| Compound | Space group | System | Theory | Result |
|---|---|---|---|---|
| Pt5Cu4 | I4/mmm | - | r2SCAN meta-GGA | density of states within about 0.2 eV of the Fermi energy 0.843 states/eV per atom |
| Ca2In | I4/mmm, tetragonal | - | rSCAN | density of states within about 0.2 eV of the Fermi energy 0.619 states/eV per atom; mean Fermi velocity ⟨vF⟩ 6.100 10⁵ m/s |
| MoIr5 | Cmmm, orthorhombic | pressurized to 4 GPa | r2SCAN+SOC | density of states within about 0.2 eV of the Fermi energy 0.680 states/eV per atom |
| Cu3Ni | P63/mmc | on the lattice of Cu3Al | HISS+SOC | density of states within about 0.2 eV of the Fermi energy 0.268 states/eV per atom |
| Zr2NbC3 | I4/mmm, tetragonal | - | r2SCAN meta-GGA | density of states within about 0.2 eV of the Fermi energy 0.239 states/eV per atom; directionally averaged bare plasma frequency 5.190 eV; intraband plasma frequency ωp (E ∥ ab) 5.053 eV; intraband plasma frequency ωp (E ∥ c) 5.453 eV; orientation-averaged ρλ product 13.58 10⁻¹⁶ Ω m²; in-plane ρλ product 14.20 10⁻¹⁶ Ω m² |
| HfTaW2Si2 | Fmm2, orthorhombic | - | r2SCAN+SOC | density of states within about 0.2 eV of the Fermi energy 0.661 states/eV per atom |
| Ti3Co2Ga3 | P-62m, hexagonal | - | r2SCAN+rVV10 | density of states within about 0.2 eV of the Fermi energy 0.446 states/eV per atom |
| CuO | P42/mmc | - | HSE06 hybrid DFT | density of states within about 0.2 eV of the Fermi energy 0.366 states/eV per atom; mean Fermi velocity ⟨vF⟩ 4.148 10⁵ m/s |
| MoTaAlC | P63mc | - | DFT-LDA | density of states within about 0.2 eV of the Fermi energy 0.404 states/eV per atom |
| MoPt2 | Immm | +1.6% biaxial strain in the (100) plane | GGA-PBEsol | density of states within about 0.2 eV of the Fermi energy 0.629 states/eV per atom; mean Fermi velocity ⟨vF⟩ 5.189 10⁵ m/s; strain energy per atom 13.63 meV atom⁻¹; direction-averaged in-plane stress σip (positive for tension) 8.990 GPa |
| LaZnCu4 | F-43m | on the lattice of LaAuCu4 | r2SCAN+SOC | density of states within about 0.2 eV of the Fermi energy 0.473 states/eV per atom |
| In4Bi | P-3m1, trigonal | uniaxially strained by -0.8% along [1-100] | HSE06 hybrid DFT | density of states within about 0.2 eV of the Fermi energy 0.377 states/eV per atom; strain energy per atom 0.215 meV atom⁻¹; uniaxial normal stress (compression negative) -0.323 GPa |